First-principles data

Compound & Space group & System & Method & Remark & Result \\
\hline
Ta2Mo3C2N3 & P3m1 & Nb substituting for Mo (site 1 of 3), 1 in 12 & r2SCAN meta-GGA & - & ΔE$_{sub}$ -1.2 eV \\
In$_3$GaN$_2$As$_2$(010) & Cm & 9.6 Å thick & HSE06 hybrid DFT & - & IP 5.4 eV \\
sodium calcium cobalt hydride (NaCaCoH$_6$) & F$\bar{4}$3m & - & HSE06 hybrid DFT & - & computed largest energy gap near the Fermi level 4.489 eV; computed ε(lowest unoccupied) − ε(highest occupied) 4.489 eV \\
strontium calcium zinc silicide (SrCaZn$_2$Si$_2$) & P$\bar{3}$m1 & neutral vacant Sr site (Va$_{\mathrm{Sr}}$), 24-atom cell, μ$_i$ = μ$_i$(pure element) & DFT (PBEsol) & - & formation enthalpy 3.5 eV \\
intermetallic Pd$_2$CuSn & P4/mmm & Ga atom occupying a Sn lattice site (Ga$_{\mathrm{Sn}}$), 1/8 substitution & DFT (PBEsol) & - & ΔE$_{sub}$ -0.3 eV \\
Zr6BI12 & R-3 & neutral Zr-on-I antisite (3-fold site), 38-atom cell & HISS & - & N(E) within ~0.4 eV of E$_F$ 0.148 states/eV per atom \\
Cs2LiMnH6 & P-3 & neutral Mn interstitial, 30-atom cell & AM05 & doubtful & computed largest energy gap near the Fermi level 0.399 eV \\
aluminum hafnium zirconium carbide (Al$_4$Hf$_2$ZrC$_6$) & R3m & neutral Zr antisite on the Hf site (Zr$_{\mathrm{Hf}}$) (site 1 of 2), 52-atom cell, μ$_i$ = μ$_i$(pure element) & r2SCAN meta-GGA & - & formation enthalpy 0.1 eV \\
CrCo2Zn2 & I4/mmm & Ti substituting for Cr, 1 in 5 & r2SCAN+rVV10 & - & N(E) within ~0.4 eV of E$_F$ 0.662 states/eV per atom \\
intermetallic AuIn$_2$ & Fm$\bar{3}$m & Ir atom occupying an In lattice site (Ir$_{\mathrm{In}}$), 1/16 substitution & r2SCAN meta-GGA & - & a 6.523 Å; average bond length at the dopant site (4 nearest neighbors) 2.861 Å; ΔV/V (per-atom volumes) -2.529 % \\
CuPtSb & F-43m & (110) surface, 6.4 Å film & DFT (PBEsol) & - & E$_{surf}$ 1.0 J m⁻² \\
titanium nickel silicide (TiNi$_3$Si$_4$) & Pmc2$_1$ & neutral vacant Ni site (Va$_{\mathrm{Ni}}$) (8-fold site), 32-atom supercell & DFT (PBEsol) & - & N(E) within ~0.4 eV of E$_F$ 0.446 states/eV per atom \\
zirconium tin selenide (ZrSnSe$_4$) & - & neutral vacant Se site (Va$_{\mathrm{Se}}$) (site 2 of 3) in a sheet, 36-atom cell, μ$_i$ = μ$_i$(pure element) & SevenNet-l3i5 (machine-learned potential) & - & formation enthalpy 1.5 eV \\
barium strontium niobium oxide (Ba$_3$SrNb$_2$O$_9$) & P$\bar{3}$m1 & - & r2SCAN meta-GGA & - & a 5.958 Å; c 7.647 Å \\
A15 V$_3$Sb & - & Ga atom occupying a Sb lattice site (Ga$_{\mathrm{Sb}}$), 1/8 substitution & PBEsol+DMFT & - & largest screened d-shell local moment in the paramagnetic phase 0.191 Bohr magnetons; max. instantaneous d moment 1.917 Bohr magnetons \\
CrSeBr & - & Sb atom occupying a Se lattice site (Sb$_{\mathrm{Se}}$) in a sheet, 1/12 substitution & DFT (PBEsol) & doubtful & work function Φ 5.4 eV \\
cadmium tin arsenide (CdSn$_2$As$_2$) & R$\bar{3}$m & - & r2SCAN meta-GGA & - & V/N 25 A^3/atom \\
intermetallic BaCo$_2$Ga$_5$(100) & Immm & 6.1 Å thick & DFT (PBEsol) & - & E$_{surf}$ 1.2 J m⁻² \\
intermetallic Y$_4$Ag$_3$Ga & R$\bar{3}$m & neutral vacant Y site (Va$_{\mathrm{Y}}$) (next to 7 Ag and 1 Ga), 32-atom supercell & r2SCAN meta-GGA & - & average displacement of first-nearest-neighbor atoms away from the defect site 0.129 Å; largest host-atom relaxation distance 0.297 Å \\
TaPt3Ni & C2/c & (110) surface, 8.5 Å film & DFT (PBEsol) & - & work function Φ 4.9 eV \\
InSbSe$_2$(10$\bar{1}$0) & R$\bar{3}$m & 7.2 Å thick & HSE12s & - & IP 4.9 eV \\
intermetallic WMoCr(11$\bar{2}$0) & P3m1 & 8.6 Å thick & HSEsol+SOC & - & work function Φ 4.9 eV \\
intermetallic CuZn$_3$Ga(100) & Cmcm & 8.6 Å thick & MS1 & doubtful: it includes the strain energy of another functional's geometry & E$_{surf}$ 0.9 J m⁻² \\
intermetallic Fe$_2$Co$_2$PtNi & P$\bar{3}$m1 & - & HSE06 hybrid DFT & - & total magnetic moment per atom 1.9 μB/atom \\